cubic K2LiAlF6 (Fm-3m) was studied in G₀W₀@r²SCAN, where its lowest direct QP gap from one-shot GW starting from r2SCAN equals 13.00 eV and its smallest vertical gap minus band gap by single-shot GW on r2SCAN orbitals equals 0.00 eV.
TlCd2GaTe4 (#40) was studied in hybrid DFT (HSE06), where its calculated direct gap Eg^dir equals 2.26 eV.
Within DFT-PBE, CaCuN (#131) is found to have a ρ of 4.20 g/cm^3, a formation energy with respect to competing phases of -50 meV atom⁻¹ and an atomisation energy per atom of 4.10 eV per atom.
Within DFT (r2SCAN), Na2CdS2 (#72) is found to have a volume per atom of 23.7 Å³ per atom.